First-principles data

PdAuSb2 [P-3m1] / HISS / average DOS within approximately ±0.2 eV of the Fermi level 0.318 states/eV per atom / avg. Fermi velocity vF 8.777 10⁵ m/s
InNbO4 [P2/c] / PET-OMAD-S (machine-learned potential) / orientation-averaged phonon thermal conductivity at room temperature 8.697 W/mK / κl,avg (300 K, no isotope scattering) 8.702 W/mK
Cu4In3AuSn4 [I-42m, no. 121] / r2SCAN / highest Gamma-point phonon wavenumber of the calculated cell 186.6 cm^-1
Ga5In3As8 [P3m1, no. 156] / r2SCANh / theoretical direct gap Eg,dir 0.713 eV
CdMgZnSSe2 [Cc, no. 9], -0.75% uniaxial deformation along [010] / r2SCAN-L / theoretical VBM–CBM gap 2.0 eV
Cs4Br2IClF4 [Amm2, no. 38] / TPSS (remark: doubtful: it includes the strain energy of another functional's geometry) / Cs2BrClF2–Cs2BrIF2 mixing energy (I4mm endmembers as reference) 6.681 meV atom⁻¹
Pt7Ni2 [P-31m, no. 162], (11-20)-plane biaxial strain: +2.4%, cell clamped out of plane / HSE12s (remark: doubtful) / strain energy per atom 25.31 meV atom⁻¹ / average in-plane stress (tensile positive) 10.77 GPa
Hf2WCu [P4/mmm, no. 123] / PET-OMAD-S (machine-learned potential) / elastic stiffness constant C44 55.84 GPa / Poisson's ratio (Voigt–Reuss–Hill average) 0.359 / longitudinal sound speed in the polycrystalline material 3.657 km/s / polycrystalline transverse sound velocity 1.715 km/s / elastic Debye temperature θD 222.2 K
Cd4Zn2Se2Te3S [P1, no. 1], biaxially strained by -1% in the (100) plane / Stillinger-Weber (force field) (remark: without LO-TO splitting) / ω_max(Γ) 401 cm^-1
BaSr2CaS4 [P2/m] / SG4 / orientationally averaged electronic relative permittivity εr,∞ 4.955 / directionally averaged long-wavelength refractive index 2.226
PdIn [P6/mmm, no. 191] / r2SCAN / ρab (phonon-limited, 300 K) 30.35 uOhm cm / c-axis electron-phonon resistivity at room temperature 4.863 uOhm cm / e-ph coupling constant 0.317 / electronic mean free path ℓ at room temperature 13.23 nm
V6SnGe [Pm-3, no. 200] / PBEsol / longitudinal sound speed in the polycrystalline material 5.804 km/s / polycrystalline transverse sound velocity 2.537 km/s / elastic Debye temperature θD 355.1 K